Calculated properties

Sb (antimony) in Pm-3m, no. 221, at 1 GPa by LAK → avg. Fermi velocity v$_F$ 16.20 10⁵ m/s
HfTaTi$_2$Si$_4$ in Pmm2, no. 25, at 9 GPa by PBE → distance from Ti to its farthest first-shell neighbor 2.842 Å, volume change -6.381 %
Sb2Sr2CaFe2O8 in I4/mmm by r2SCAN+rVV10 (remark: doubtful) → cell volume per atom 14.0 A^3/atom
W$_4$SeTe$_7$ in Pm, no. 6, +3% biaxial strain in the (001) plane by PBE+D3(BJ) → cell volume per atom 24.8 A^3/atom